First-principles data

formula  symmetry  case  functional  result
Se$_{8}$SnVW$_{2}$  No. 156  -  rMS-RPBEl  DOS near E$_{F}$ (about ±0.4 eV) 0.425 states/eV per atom; spin polarisation near the Fermi level 30.37 %; max. atomic spin moment m$_{s}$ 1.442 Bohr magnetons
BiLiMn  No. 129  at the lattice parameters of LiMnSb  GGA-PBEsol  net magnetization 1.3 μB per atom